Within LAK on r2SCAN geometries, an O atom (bonded to 1 Ga and 3 Zn; to 1 Ga and 2 Zn without the defect; 3.05 Å from the defect) at interstitial H (charge +1; as a hydroxyl; nearest metals Zn at 2.3 Å, Zn at 2.4 Å, Ga at 2.5 Å, Ga at 2.8 Å and In at 3.2 Å) in amorphous InGaZnO4 (cooled at 270 K/ps) (remark: such values missed their lab check; a learned potential made the glass) is found to have a quadrupole coupling C_Q of ¹⁷O of -3.04 MHz.